r2SCAN run on L12 ScGa3 (Pm-3m) finished: ΔHf = -0.51 eV atom⁻¹
PBEsol run on AlCuMg2Se4 (I-42m, No. 121) finished: ΔHf = -0.89 eV atom⁻¹
HSE06 run on Cs2H6NaY (Fm-3m, No. 225) finished: ΔHf = -0.33 eV atom⁻¹
r2SCANh run on Ag31N16O16S8Sb (P1, No. 1) finished: ΔHf = -0.03 eV atom⁻¹
r2SCAN run on GeNi3Si5 (Cmce, No. 64) finished: ΔHf = -0.28 eV atom⁻¹
r2SCAN run on Ca4ClIIr2La (I4/mcm, No. 140) finished: ΔHf = -1.02 eV atom⁻¹
r2SCAN+rVV10 run on Cl6MgZr (P-31c, No. 163) finished: ΔHf = -2.20 eV atom⁻¹
r2SCAN run on AlCaRh (Pnma, No. 62) finished: ΔHf = -0.71 eV atom⁻¹
r2SCAN run on Cs20Cu8GeLi2MoNb8Te40 (C2, No. 5) finished: ΔHf = -0.84 eV atom⁻¹
r2SCAN run on Rh (P63/mmc, No. 194) finished: ΔHf = 0.02 eV atom⁻¹
optB86b-vdW run on IMgNa2Sb (P4/nmm, No. 129) finished: ΔHf = -0.83 eV atom⁻¹
r2SCAN run on BiMg2Nb3O20Pb4 (Cm, No. 8) finished: ΔHf = -1.90 eV atom⁻¹